1. pristine Al(111) after an uptake of 21.8 O atoms nm⁻², recoil ejection of O from the surface, T = 0 K, cell area A = 0.83 nm², outward recoil ⊥ surface, outermost O bound to 3 substrate Al atoms: PBEsol on r2SCAN geometries (remark: the same calculation in r2SCAN missed its lab check on differences between elements' cohesive energies) rigid dissociation energy for loss of neutral O (no atoms relaxed) 9.68 eV
2. initially bare amorphous HfO2, then modified (added HBr: 7.5 per nm²), recoil ejection of HfBr3 from the surface, kick along the outward normal to the group HfBr3 as a whole, which has 2 Hf-Br and 1 Hf-O bonds to the surface and whose Hf lies 1.29 Å below the highest atom, 1.19 nm² cell at 0 K: r2SCAN+rVV10 on r2SCAN geometries (remark: not checked against measurements; a learned potential made the glass) neutral HfBr3 removal energy at frozen geometry 7.32 eV
3. Si0.5Ge0.5(100)-(2×1):H surface (initially one H per dimer atom) with HCl added at a coverage of 1.6 nm⁻², recoil ejection of H from the surface, T = 0 K, cell area A = 1.22 nm², outward recoil ⊥ surface, H bound to 1 surface Ge, height −0.49 Å relative to the topmost atom: HSE06 on r2SCAN geometries (remark: not checked against measurements) rigid dissociation energy for loss of neutral H (no atoms relaxed) 3.15 eV
4. AlN(0001) with three F for every four top Al atoms, recoil ejection of AlF from the surface, AlF with its shared ligands kicked outward normal to the surface, its Al bonded to 3 surface N atoms and its F atoms making 1 bonds to surface Al, Al 1.81 Å under the uppermost atom, 1.00 nm², 0 K: HSE06 on r2SCAN geometries (remark: not checked against measurements) neutral AlF removal energy at frozen geometry 9.99 eV
5. Si(111), with one H on each top Si atom, then modified (added HF: 1.7 per nm²), recoil ejection of F from the surface, kick along the outward normal to the F atom, which has 1 F-Si bond to the surface and lies 0.10 Å below the highest atom, 1.15 nm² cell at 0 K: HSE06 on r2SCAN geometries (remark: the same calculation in r2SCAN missed its lab check on differences between elements' cohesive energies) rigid dissociation energy for loss of neutral F (no atoms relaxed) 6.44 eV
6. clean amorphous InGaZnO4 after addition of HF at 6.0 nm⁻², recoil ejection of F from the surface, F kicked along the outward surface normal, bonded by 1 F-Zn and 1 F-In bonds, 0.38 Å beneath the topmost atom, 1.16 nm² supercell, T = 0 K: r2SCAN (remark: not checked against measurements; a learned potential made the glass) rigid dissociation energy for loss of neutral F (no atoms relaxed) 5.74 eV
7. pristine Mo(100) after an uptake of 1.3 F atoms nm⁻², recoil ejection of F from the surface, T = 0 K, cell area A = 0.79 nm², outward recoil ⊥ surface, outermost F bound to 2 substrate Mo atoms: r2SCAN (remark: this method missed its lab check on differences between elements' cohesive energies) rigid dissociation energy for loss of neutral F (no atoms relaxed) 5.52 eV
8. adsorbate-free GaN(10-10), recoil ejection of Ga from the surface, Ga atom 0.26 Å below the topmost atom, with 3 Ga-N bonds to the surface, recoil along the outward surface normal, 0.99 nm² cell, 0 K: PBEsol on r2SCAN geometries (remark: not checked against measurements) rigid dissociation energy for loss of neutral Ga (no atoms relaxed) 9.34 eV